Computed values

Formula  Space group  Case  Method  DOS within ~0.2 eV of EF [states/eV per atom]  Spin polarisation near the Fermi level [%]  Maximum local spin moment [μ_B]  E(ε) − E(0) [meV per atom]  Uniaxial stress (tension positive) [GPa]
cubic intermetallic HfZrMn4  F-43m, no. 216  uniaxial strain ∥ [110]: -1%  PBEsol  1.077  36.58  0.858  0.701  -1.553